| Formula | Symmetry | System | Theory | Remark | Result |
|---|---|---|---|---|---|
| BaSr₂Hf₃O₉ (barium strontium hafnium oxide) | P4/mmm | - | DFT (PBEsol) | doubtful | hole mass (harmonic mean over directions) 1.246 m_e |
| Zr₃TiO₈ (zirconium titanium oxide) | Amm2 | at a pressure of 4 GPa | DFT-LDA | doubtful | hole mass (harmonic mean over directions) 1.641 m_e |
| hexagonal La2O3 | P-3m1 | +3% biaxial strain in the (0001) plane | DFT (PBE) | - | hole mass (harmonic mean over directions) 1.641 m_e |
| InGa₃N₄ (indium gallium nitride) | Pm | uniaxial strain ε = +2% along [010] | SCAN | - | hole mass (harmonic mean over directions) 0.369 m_e; energy relative to the unstrained cell 2.985 meV/atom; uniaxial stress, positive in tension 4.928 GPa |